Simulation summary

Within HSE06, Br replacing Te (site 3 of 3) in Ag$_{3}$VTe$_{4}$ [Pmn2$_{1}$] (sublattice concentration 1/16) (remark: doubtful: it includes the strain energy of another functional's geometry) is found to have an energy of substitution of -1.40 eV.

Within r²SCAN, Re replacing W in δ-tungsten mononitride [P-6m2] (sublattice concentration 1/18) is found to have an energy of substitution of 0.72 eV.